{"formula": "a-InGaZnO₄ obtained at a quenching rate of 270 K ps⁻¹", "case": "Ga atom (neighbours O at 1.84, 1.86, 1.87 and 1.97 Å; nearest metal Zn at 2.90 Å; 1.86 Å from the defect) at an O vacancy (charge +1; the missing O was bonded to 2 In, 1 Ga and 1 Zn; nearest metals Ga at 1.9 Å, Zn at 2.0 Å, In at 2.2 Å, In at 2.3 Å and In at 3.7 Å)", "xc": "HSE06 on r2SCAN geometries", "remark": "a learned potential made the glass; it may ionize in a larger cell; this form is never the stable one in HSE06", "integrated s spin density within the atom's PAW sphere [electrons]": 0.012, "p-electron spin moment of the atom within its PAW sphere [electrons]": 0.011, "d contribution to the atomic spin moment inside the PAW sphere [electrons]": 0.005}